DFT results

wurtzite ZnO, point defect V(Zn), spin-polarized, total moment 2 μB at charge state 0 and 1 μB at charge state -1 by r2SCAN (remark: such barriers missed their lab check, and real ones can be far lower) => Marcus capture barrier (electron capture at charge 0) 0.70 eV, classical capture barrier from the configuration-coordinate curves (hole capture at charge -1) 0.00 eV, Marcus capture barrier (hole capture at charge -1) 0.00 eV
gas-phase reaction Cr(CO)5(NH3) → Cr(CO)4(NH3) + CO by PBE0-D3(BJ) (remark: this method missed its lab check) => bond dissociation enthalpy at 298 K 161.3 kJ/mol, reaction entropy at 298 K and 1 bar 175 J/(mol K)
DB_In (back bonds to 2 P + 1 O) near the Al2O3/InP interface on the In-terminated (001) face of InP, 0.4 Å into the InP from interface 2, the lower cation-terminated (001) face of InP against Al2O3, total charge 0, reaction: In• + H2 → In-H + H by LC-ωPBE (remark: one path at one site in one model; the released atom ends up bonded, not free; an end point may not be fully relaxed; may include a change elsewhere in the stack; not checked against measurements) => reaction energy from separated reactants to separated products 1.57 eV
ZrO2 with the monoclinic P21/c structure and 6.25% cationic substitution by Ge, epitaxially strained to the (001) plane of the polar phase at -1% biaxial strain, in its own lowest-energy orientation, single Zr30Ge2O64 SQS by r2SCAN+rVV10 => monoclinic angle 97.8 degrees, volume per cation site 34.44 Å³, mean in-plane stress (positive if tensile) -2.0 GPa